Calculated properties

We ran rev-vdW-DF2 on Sn(NMe2)4 adsorbed on bare Ti(0001) (coverage 0.84 per nm², reacted: split into SnC2H6N (on Ti), C2H5N (on Ti), 3 × H (on Ti), C2H6N (on Ti) and C2H4N (on Ti), 3 Sn-N and 3 C-H bonds opened) (remark: the program warned about an electronic state; may include a change of the slab's magnetic state) and found that its shortest bond from adsorbate Sn to surface Ti is 2.52 Å.